BaCaZr2O6 (Fm-3m); DFT (PBEsol); electron effective mass m* 0.49 m0